## ordered InAs0.4Sb0.6 (space group Imm2)
r²SCAN+D4 results
calculated energy band gap: 0.00 eV
experiment: InAs0.4Sb0.6 (alloy, F-43m): optical gap = 0.1 eV (298 K, approximate composition of gap minimum; may be raised by Moss-Burstein shift, optical absorption)